DFT results

ordered Si0.5Ge0.5 [P6_3mc, hexagonal], neutral vacancy on the germanium sublattice (site 2 of 2), supercell of 32 atoms; RPBE; theoretical highest occupied to lowest unoccupied eigenvalue gap 0.000 eV